First-principles data

## Li2AgAsS4 (I-42m)
GGA-PBEsol results
elastic constant C13: 33.82 GPa
elastic constant C33: 44.93 GPa
elastic constant C44: 14.81 GPa
Poisson's ratio (Hill average): 0.351
longitudinal speed of sound in a polycrystal: 4.239 km/s
transverse speed of sound in a polycrystal: 2.029 km/s

## YPtAuAg (I-4m2), -0.5% uniaxial strain along [001]
r2SCAN+rVV10 results
volume: 18.4 Å³/atom